Calculations on a Ga atom (bonded to 4 O; 3.19 Å from the defect) at an O vacancy holding one H (charge -1; as H on metal; the missing O was bonded to 2 In and 1 Ga; nearest metals In at 1.4 Å, In at 2.1 Å, Ga at 2.7 Å, Ga at 3.2 Å and Zn at 3.2 Å) in low-density amorphous InGaZnO₄ (5.53 g/cm³) with r2SCAN (remark: such values missed their lab check; a learned potential made the glass; it may ionize in a larger cell; metals trap two of the electrons, and in HSE06 such forms are almost never as stable as charge +1) yield a ⁷¹Ga NMR quadrupolar coupling parameter C_Q of -11.1 MHz and an EFG asymmetry parameter η of 0.64.